| Crystal | Space group | Case | Functional | Remark | Result |
|---|---|---|---|---|---|
| SiHI2 adsorbed on Si-terminated CoSi2(111) precovered with 2.7 Me-amd per nm² | - | 1.49 nm² cell, Me-amd: N,N'-dimethylacetamidinate | RPBE//rev-vdW-DF2 | the same calculation in rev-vdW-DF2 missed its lab check on clean surfaces; the layer rearranges into a higher form than its reference, and a lower one may exist; an adsorbed state may be short-lived; the layer has a lower arrangement that the search missed; the clean surface's cell may differ in width | coverage-induced change in adsorption energy from the clean surface (positive if weaker) 1.02 eV |
| gaseous 1,2,4,5-C6H2F4 | - | name: 1,2,4,5-tetrafluorobenzene | binary-encounter-Bethe (BEB) theory on G0W0 levels//ωB97X-D3(BJ) | not checked against measurements | electron energy at which the ionization cross section peaks 96 eV |
| the reactant complex of the gas-phase abstraction Sc(MeCp)3 + CH3 → Sc(cyclo[C(CH2)CHCHCHCH])(MeCp)2 + CH4 | - | doublet | ωB97X-D3(BJ) | - | C–H distance (bond broken in the reaction) 1.10 Å; Mayer bond order for the carbon–hydrogen bond that undergoes cleavage in the reaction 0.94; C–H separation for the bond created by the reaction 2.80 Å; Mayer bond index of the C-H bond that the reaction creates 0.00 |
| silicon (Si) | Fd-3m, cubic | germanium interstitial at the 90° Shockley partial, Burgers vector 1/6⟨112⟩, line along ⟨110⟩, glide plane (111), core structure: glide set, with the single-period reconstruction, one defect per 15.4 Å of line | r2SCAN | not checked against measurements | ε(0/-1) − E_VBM,bulk at the core 0.52 eV; Fermi level above the bulk VBM at which the defect in the bulk changes between charge states +2 and 0 0.42 eV |
| clean Al(111) | - | F atom (bonded to Al of the surface; one of 2 alike) of reacted F2 (split into 2 × F (on Al)), coverage 0.91 × 10¹⁴ cm⁻² | RPBE ΔSCF on r2SCAN+rVV10 geometries | its lab check passed, but had no case like this; other products may be lower | F 1s binding energy (referenced to the Fermi level, calibrated to one measured line) 683.77 eV |
| surface step NH₃* + I* → NH₂* + HI* on an Mo(321) slab carrying 6.3 preadsorbed I atoms per nm² | - | lateral cell area: 1.11 nm² | harmonic transition-state theory on rev-vdW-DF2 | this method missed its lab check on clean surfaces' barriers | 200 °C forward rate constant per site at unit coverages, log10(k/s⁻¹) -6.7; 300 °C forward rate constant per site at unit coverages, log10(k/s⁻¹) -3.4; 400 °C forward rate constant per site at unit coverages, log10(k/s⁻¹) -1.1 |
| α-cristobalite SiO₂(101) with a single-silanol density of 4.9 nm⁻² | - | band of the umbrella of CH3 bonded to Si (2 modes per cell) at the reacting site after the step O-H* + SiMe3(OEt) → O-SiMe2(OEt)* + CH4, A_cell = 1.6 nm² | PBEsol | not checked against measurements; the product may have lower forms | infrared band strength per cell for out-of-plane polarisation 58 km/mol |
| thermal ALD of W on W(110) using WF₆ and H₂ | - | doses: 10 Pa for 2 s then 100 Pa for 10 s, with 5 s purges | a mean-field microkinetic model on optB88-vdW//rev-vdW-DF2 (worse than guessing on published processes) | this model missed its lab check | onset temperature of the ALD window in a scan from 50 to 400 °C 250 °C; high-temperature end of the ALD window for a scan from 50 to 400 °C 400 °C |
| the reactant complex of the gas-phase ligand exchange Al(C2H5)3 + SiCl(CH3)3 → Al(C2H5)2Cl + Si(CH2CH3)(CH3)3 | - | singlet | ωB97X-D3(BJ) | - | Al–C distance (bond broken in the reaction) 1.97 Å; Mayer bond order for the aluminum–carbon bond that undergoes cleavage in the reaction 1.01; Si–Cl distance (bond broken in the reaction) 2.12 Å; Mayer bond order for the silicon–chlorine bond that undergoes cleavage in the reaction 0.91; Al–Cl separation for the bond created by the reaction 2.56 Å; Mayer bond index of the Al-Cl bond that the reaction creates 0.31 |
| elementary step CHCHO* + * → CHCO* + H* on Rh(100) | - | - | harmonic transition-state theory on RPBE//rev-vdW-DF2 | - | log10 of the forward rate constant in s⁻¹ at 200 °C 8.5; log10 of the forward rate constant in s⁻¹ at 300 °C 9.3; log10 of the forward rate constant in s⁻¹ at 400 °C 9.9; log10 of the reverse reaction rate per site in s⁻¹ at unit coverages and 300 °C 4.4 |
| wurtzite GaN with 33.3% Lu on the cation sublattice | - | (0001) growth plane, +2% biaxial strain, one quasi-random Ga₃₂Lu₁₆N₄₈ simulation cell, free of domain walls | r2SCAN | the same calculation in r2SCAN+rVV10 missed its lab check | d33,f along the film normal 11.29 pm/V |
| bare θ-TaN(0001), ending in Ta | - | surface Ta atom (bonded to H and 3 N; level with the adsorbate-free surface's top heavy atom; one of 2 alike) beside reacted SiMe3(NMe2) (split into C4H12NSi (on Ta), CH2 (on Ta) and H (on Ta)), coverage 1.12 × 10¹⁴ cm⁻² | r2SCAN ΔSCF on r2SCAN+rVV10 geometries | its lab check passed, but had no case like this; the surface is metastable, as it has a lower form; its calibration, in a metal, may not carry over; other products may be lower | Ta 4f7/2 binding energy (referenced to the Fermi level, calibrated to one measured line) 22.63 eV |
| BN | F-43m | Rh on B's site | HSE06 | - | nearest-neighbor Rh-N distance (charge state +2) 1.81 Å; off-centre displacement of the Rh atom at charge +2 0.03 Å; nearest-neighbor Rh-N distance (charge state +1) 1.84 Å; off-centre displacement of the Rh atom at charge +1 0.09 Å; nearest-neighbor Rh-N distance (charge state 0) 1.86 Å; off-centre displacement of the Rh atom at charge 0 0.01 Å |
| cubic yttrium oxide | Ia-3, cubic | complex of substitutional nitrogen on the oxygen site and substitutional nitrogen on the oxygen site (N(O)–N(O)), charge +1, spin 1/2, about C2 symmetry, nucleus: O with 4 Y at 2.25 to 2.32 Å, 3.56 Å from the atom with the most spin, mean of 2 alike | r2SCAN on HSE06 geometries | in a test radical the isotropic part was over 25% off the all-electron value | isotropic part of the ¹⁷O hyperfine tensor -0.36 MHz; ¹⁷O anisotropic hfi parameter (A∥ − a)/2 0.42 MHz |
| amorphous Ga₂O₃ (a-Ga₂O₃) | - | O atom (neighbours Ga at 1.86 Å (which has 5 O), Ga at 1.86 Å (4 O), Ga at 1.89 Å (5 O)), quenched sample no. 8, free of defects, convolved with a 1 eV broadening function, energies calibrated on the observed peak of ZnO | r2SCAN with a full core hole | such values missed their lab check; a learned potential made the glass | O K-edge onset energy (σ = 0.25 Mb) 532.98 eV; center of mass of the O K-edge XAS spectrum between 528 and 548 eV 539.15 eV; 1st peak energy in O K-XANES (of 3 peaks) 534.5 eV; O K-edge absorption peak energy (2nd of 3 peaks) 537.4 eV; oxygen K-edge NEXAFS peak position (3rd peak out of 3) 539.9 eV |
| an O vacancy with 2 N in place of 2 O beside it near the interface of amorphous SiO2 on amorphous InGaZnO4 (model 2) | - | 1.3 Å into the amorphous InGaZnO4 from interface 2 | TASK | one site in one model; the glass itself may hold the carrier; the defect moves or rebonds away from this site; includes a wider rearrangement of the stack; an unsure charge correction; the same calculation in HSE06 missed its lab check | (+6/+5) charge transition level above the a-InGaZnO₄ VBM 0.33 eV |